Computed values

We ran PBEsol on the (11-20) surface of CoPt3Ni3 (R3m) (6.6 Å film) and found that its surface energy γ is 2.36 J m⁻². When a Mn3Ir(1 1 1) slab (Pm-3m) (8.2 Å film) is calculated with PBEsol (remark: doubtful), the surface energy γ is 2.69 J m⁻².